DFT results

| Compound | Case | Theory | Remark | Quadrupole coupling C_Q of ¹⁷O [MHz] | Field-gradient asymmetry η |
|---|---|---|---|---|---|
| amorphous InGaZnO₄ | O atom (bonded to 1 In, 1 Ga and 1 Zn; 3.63 Å from the defect) at interstitial H (charge -1; as a hydroxyl; nearest metals Zn at 2.4 Å, Zn at 2.4 Å, Zn at 2.4 Å, Zn at 2.9 Å and Zn at 3.0 Å) | r²SCAN | such values missed their lab check; a learned potential made the glass; metals trap two of the electrons, and in HSE06 such forms are almost never as stable as charge +1; includes a lasting rearrangement of the glass | -4.30 | 0.84 |